RPBE gives Ti adatom on D0_22 Al3Ti(101) (Al-terminated) (most stable termination, unreconstructed) (remark: the same calculation in r2SCAN missed its lab check on pure metals' adatoms; its lowest form is Ti on Al's site plus Al adatom; uses lower magnetic states in which it wasn't relaxed) a migration barrier parallel to [010] of 1.08 eV, an activation energy Q for [010] diffusion, formation plus migration, at exact stoichiometry and 300 °C of 2.39 eV, a migration energy barrier Em along [010] with respect to the path's lowest metastable configuration of 0.75 eV and a transition-state energy relative to the unreconstructed defect for migration along [010] of 0.64 eV.
LAK + Boltzmann transport with a constant relaxation time predicts that CaPd2Ge2 (space group I4/mmm, #139) (cell and coordinates from the r²SCAN meta-GGA) (remark: the same calculation in r2SCAN missed its lab check on Hall coefficients for a constant mean free path) has a normal Hall coefficient at 295 K (low field along a, negative for n-type conduction) of 1.67 ×10⁻¹⁰ m³/C, a normal Hall coefficient at 295 K in a weak magnetic field parallel to c (negative for n-type conduction) of 0.182 ×10⁻¹⁰ m³/C and an orientation-averaged normal Hall coefficient at 295 K (low field, negative for n-type conduction) of 1.18 ×10⁻¹⁰ m³/C.
optB86b-vdW predicts that a 3-layer stack of GaSe in AbbA BccB CaaC stacking (sites lettered from the bottom, anions in capitals) (remark: not checked against measurements) has a VBM relative to the vacuum level above of -5.504 eV and a CBM energy referenced to the top-surface vacuum level of -4.270 eV.
r2SCAN ΔSCF on HSE06 geometries gives an O atom (bonded to 2 Si at 1.63 Å with an angle of 163°; 3.3 Å from the defect's centre; 2.2 Å into the amorphous SiO2 from the interface) at a Si dangling bond (backed by three Si) with added F (charge 0; at the interface) in a stack of (001)Si/SiO2 structure (remark: atoms' shifts narrowly missed their lab check; one small model of the interface) a ΔEB(O 1s) relative to the same atom in the defect-free system of -0.10 eV.
ωB97M-V//ωB97X-D3(BJ) predicts that the gas-phase reaction Si(CH3)2(N(CH3)2)2 + cyclo[NHSiH2NHSiH2] → Si(CH3)2(N(CH3)2)(NHSiH2NHSiH2N(CH3)2) (second reactant: a molecular model of a silazane ring of two Si; surface modeled: silicon nitride) has a ratio of the Eckart tunneling-corrected to the uncorrected rate constant for the highest TS at 100 °C of 1, a ratio of the Eckart tunneling-corrected to the uncorrected rate constant for the highest TS at 200 °C of 1, a ratio of the Eckart tunneling-corrected to the uncorrected rate constant for the highest TS at 300 °C of 1 and a ratio of the Eckart tunneling-corrected to the uncorrected rate constant for the highest TS at 400 °C of 1.
r2SCAN+rVV10 predicts that a short-circuited capacitor of tetragonal P4mm KNbO3(001) with TiN(001) electrodes (17 cation planes thick, ending in KO, rock-salt TiN strained to fit the film, abrupt single-domain model, polarity named as it started, planes counted from the interface that the polarization points away from) (remark: not checked against measurements; the electrode is strained by up to 6.0%; the film lost most of its polarization as it relaxed) has a LDOS at EF (cation plane 7) of 0.0077 per eV per cation, a LDOS at EF (cation plane 8) of 0.74 per eV per cation, a LDOS at EF (cation plane 9) of 0.012 per eV per cation, a LDOS at EF (cation plane 10) of 1.0 per eV per cation, a LDOS at EF (cation plane 11) of 0.012 per eV per cation and a LDOS at EF (cation plane 12) of 0.81 per eV per cation.
HSE06 on r2SCAN geometries predicts that an O atom (bonded to 1 In and 2 Ga; 2.94 Å from the defect) at interstitial H (charge -1; as a hydroxyl; nearest metals Ga at 2.4 Å, Ga at 2.5 Å, In at 2.7 Å, Ga at 2.8 Å and In at 3.0 Å) in amorphous oxide of In and Ga in the atomic ratio 3:1 (remark: such values missed their lab check; a learned potential made the glass; it may ionize in a larger cell; metals trap two of the electrons, and in HSE06 such forms are almost never as stable as charge +1; includes a lasting rearrangement of the glass) has a ¹⁷O quadrupolar coupling constant C_Q of 5.36 MHz.
rev-vdW-DF2 predicts that the CuO/Cu(111) adsorption system has a ΔE_ZPE upon adsorption of 0.04 eV, a q_Bader(ads) of -0.68 e, an adsorption-induced work function change at a coverage of one adsorbate per 0.9 nm² of -0.15 eV and a harmonic ν_max of the adsorbate of 368 cm⁻¹.
r2SCAN+rVV10 predicts that Sn-alloyed SrTiO3 perovskite with 1 Sn on the Ti sublattice per 8 formula units (stress-free, space group R3, pseudocubic axes a ≤ b ≤ c) (remark: not checked against measurements; the cell is polar, so this may be a frozen ferroelectric's response; omits the quantum motion that keeps real SrTiO3 non-polar; includes local shifts around the defects) has a P_ionic from formal oxidation states of 10.9 μC/cm².
PBEsol on HSE06 geometries gives the Fe_{i} defect in baddeleyite-type hafnium oxide (charge -1, spin 1/2, about C1 symmetry, nucleus: Hf with 7 O at 2.10 to 2.26 Å and 1 Fe at 2.70 Å, 2.7 Å from the atom with the most spin) a Voronoi atomic spin population ρ of -0.037 electrons.
optB88-vdW//rev-vdW-DF2 gives a C6H5C2H5 adlayer on Ru(0001) (1.02 nm² cell, PhEt: ethylbenzene) (remark: not checked against measurements) an average E_ads at 1.0 adsorbates/nm², negative for exothermic adsorption of -2.38 eV, an average E_ads at 2.0 adsorbates/nm², negative for exothermic adsorption of -2.00 eV and an average E_ads at 2.9 adsorbates/nm², negative for exothermic adsorption of -1.37 eV.
DLPNO-CCSD(T)/CBS//B3LYP-D4 plus ωB97M-V/SMD solvation predicts that the aqueous-phase oxidation of SiH2(OH)-SnH3 (a cluster representing SiGeSn) at the Si-Sn bond by the HO2⁻ ion (stepwise oxidation mechanism, 3 additional explicit waters, etchant concentration 1 mol/L) (remark: this method missed its lab check) has a ΔGPC relative to isolated reactants (T = 25 °C) of -473.5 kJ mol⁻¹.
HSE06 on r2SCAN geometries predicts that an O atom (bonded to 3 In and 1 Ga; 3.89 Å from the defect) at an O vacancy (charge +2; the missing O was bonded to 2 In and 2 Zn; nearest metals In at 2.0 Å, Zn at 2.3 Å, Zn at 2.3 Å, In at 3.0 Å and Zn at 3.4 Å) in amorphous In-Ga-Zn oxide (In:Ga:Zn = 3:1:1) (remark: such values missed their lab check; a learned potential made the glass; includes a lasting rearrangement of the glass) has a ¹⁷O quadrupolar coupling constant C_Q of -3.03 MHz.
RPBE on r2SCAN geometries predicts that B_Ta in a-Ta2N (averaged over sites) (remark: not checked against measurements; a learned potential made the glass) has a formation energy of the substitutional atom, bulk B and Ta references of 1.07 eV.
HSE06 (partly with r2SCAN force constants) + T-matrix and Boltzmann transport gives the Fe_{i} defect in carbon (space group Fd-3m, #227) (defect charge +1, spin moment 1 μB, phonon-electron scattering not included) (remark: the same calculation in r2SCAN missed its lab check on dopants that give free carriers; leaves out scattering by the defect's spin or reorientation; from a small supercell, whose images affect the defect strongly) a lattice thermal conductivity κL (300 K, 1e17 defects/cm³) of 2570 W/(m K), a lattice thermal conductivity at 300 K for a defect concentration of 1 × 10¹⁸ cm⁻³ of 2280 W/(m K), a lattice thermal conductivity at 300 K for a defect concentration of 1 × 10¹⁹ cm⁻³ of 1280 W/(m K) and a lattice thermal conductivity at 300 K for a defect concentration of 1 × 10²⁰ cm⁻³ of 390 W/(m K).
optB88-vdW//rev-vdW-DF2 predicts that Ta(NH3)F adsorbed on N-terminated ε-TaN(10-11) (remark: the same calculation in rev-vdW-DF2 missed its lab check) has a formation energy relative to Ta(s), HF(g), NH3(g) and H2(g) of -2.87 eV.